ωB97X-D3(BJ) predicts that gaseous MoF5(NHtBu)⁺ (doublet, cation of: (tert-butylamido)pentafluoromolybdenum) (remark: the ion is at best metastable) has a largest fluorine–molybdenum–nitrogen bond angle of 177 °.